4H-SiC (P63mc), interstitial Ru, net spin 0 μB at charge 0 and 1 μB at charge -1
functional: HISS
remark: one charge is never the lowest (negative U)
total mass-weighted distortion ΔQ (0/-1): 3.40 amu^½ Å
maximum atomic displacement between charge states 0 and -1: 0.39 Å

diamond cubic silicon (Fd3̄m, no. 227), pair made of a substitutional Pt dopant and C at an interstitial site, net spin 0 μB at charge 0 and 1 μB at charge -1, in a metastable form at charge 0
functional: r²SCAN
remark: the same atoms are lower as another defect
total mass-weighted distortion ΔQ (0/-1): 3.28 amu^½ Å
maximum atomic displacement between charge states 0 and -1: 0.19 Å